Simulation summary

## FeNi3 (space group Cmmm, #65)
r2SCAN results
average QTAIM charge of Fe: 0.40 e
average QTAIM charge of Ni: -0.13 e

## Hg2WO4 (space group C2/c, #15)
r2SCAN results
calculated bandgap volume deformation potential αV: 3.90 eV
calculated logarithmic volume derivative of the minimum direct bandgap: 4.26 eV